Computed values

| Formula | Space group | System | Theory | Remark | Result |
|---|---|---|---|---|---|
| In2Ga4PAs5 | Cm | neutral As vacancy defect (site 5 of 5), 36-atom cell | DFT-PBEsol | doubtful | M_tot per cell 0.444 μB; highest spin magnetic moment among all atomic sites 0.035 μB |
| Na4C4P3N | Fmm2 | - | PET-OMat-S (machine-learned potential) | - | maximum zone-centre phonon frequency ω_max of the modelled cell 2098 cm^-1 |
| ScRhAu2 | I-4m2 | - | DFT-PBEsol | without LO-TO splitting | highest Γ-point phonon frequency 219 cm^-1 |
| MgLa2Y(100) | I-4m2 | 9.9 Å film | SevenNet-l3i5 (machine-learned potential) | - | surface energy per unit area 0.42 J/m² |
| Li7AuN2 | Cmmm | neutral Au vacancy, 40-atom cell, from the pure elements | SevenNet-0 (machine-learned potential) | - | formation energy E_f 0.91 eV |
| Fe2IrCo2NiGa2 | P-4m2 | Pd at the Ni position, 1 in 4 | DFT-PBEsol | - | cell parameter a 4.099 angstrom; c lattice constant 5.740 angstrom; mean dopant-site bond length (CN = 12) 2.652 angstrom; change in average atomic volume 1.570 % |
| AuCu2NiSn2 | C2/m | (100) surface, 6.5 Å film | DFT-HSE06 | - | work function 4.41 eV |
| InGa5N5As | Cm | neutral N vacancy defect (site 4 of 5), 36-atom cell, from the pure elements | DFT (LDA) | doubtful: it includes the strain energy of another functional's geometry | formation energy E_f 1.97 eV |
| Au3Cu | Pmmn | Ag at the Au position (site 2 of 2), 1 in 24 | DFT-PBEsol | - | energy of substitution 0.00 eV |
| HfVS2Se2 | C2/m | - | rVV10 | - | lowest optical phonon frequency at Γ (imaginary shown as negative) 51.05 cm^-1 |
| Co3PdNi(11-20) | R3m | 5.1 Å film | DFT-PBEsol | - | mean nearest-neighbor separation 2.366 angstrom; extent of the slab's atomic coordinates along the surface normal 4.196 angstrom; min. internuclear distance 2.309 angstrom |
| nickel metasilicate(001) | C2/c | 9.7 Å film | DFT-r2SCAN | - | net magnetic moment μ 0.40 μB/atom |
| chalcopyrite copper indium ditelluride | - | Zr at the Cu position, 1 in 8 | DFT-PBEsol | doubtful: the moment doesn't fit the electron count, so bands are partly filled on this k-mesh | M_tot per cell 1.5 μB; highest spin magnetic moment among all atomic sites 0.602 μB |
| In3GaTe2Se2 | - | sheet | SCAN | doubtful | E_vac − E_CBM 4.44 eV |
| Ti5VAg8 | Cmmm | - | DFT-PBEsol | not the ground state | volume 16.3 Å^3/atom |
| Ta5Nb2C7 | R-3m | - | DFT-r2SCAN | - | formation energy -0.73 eV atom⁻¹ |
| Ti2TaB6 | P-31m | neutral Ti vacancy defect, 54-atom cell, from the pure elements | optB88-vdW | doubtful: it includes the strain energy of another functional's geometry | formation energy E_f 3.30 eV |
| Pd2Pt6In | Imm2 | - | SevenNet-0 (machine-learned potential) | - | bulk modulus B 210 GPa |
| V3AsN(110) | Cmcm | 11.7 Å film | DFT-PBEsol | - | work function 3.90 eV |
| GaBP2(11-20) | P3m1 | 3.5 Å film | DFT-HSE06 | - | E_vac − E_CBM 3.88 eV |
| BiSb11Te12 | Pm | close pair | DFT (LDA) | doubtful: the k-points may have missed a band edge, or a crossing of bands | calculated HOMO-LUMO gap 0.139 eV |
| La2BiSbTe2 | P-4m2 | neutral Te self-interstitial, 24-atom cell, from the pure elements | r2SCAN-L | doubtful: it includes the strain energy of another functional's geometry | formation energy E_f 3.07 eV |
| Fr2AgGaF6 | Fm-3m | Pb at the Ga position, 1 in 4 | DFT-HSE06 | doubtful: it includes the strain energy of another functional's geometry | energy of substitution 3.65 eV |
| MnAl12 | Im-3 | Co at the Mn position, 1 in 4 | DFT-r2SCAN | - | D(E) averaged from about 0.4 eV below to about 0.4 eV above EF 0.282 states/eV per atom |